[HSE06] Ga_As substitutional defect near the Al₂O₃/In₀.₅Ga₀.₅As(001) interface (cation-terminated In₀.₅Ga₀.₅As face), 4.7 Å into the In0.5Ga0.5As from interface 2, the lower cation-terminated (001) face of In0.5Ga0.5As against Al2O3, at a site bonded to 2 Ga + 2 In (remark: one site in one model; not converged with the cell's size; this method missed its lab check): (0/-1) charge transition level above the VBM of In₀.₅Ga₀.₅As = 0.39 eV, EC − Et (0/-1, In₀.₅Ga₀.₅As) = 0.13 eV, defect level (0/-1) above EV of a-Al₂O₃ = 2.29 eV, E_CBM(a-Al₂O₃) − ε(0/-1) = 3.14 eV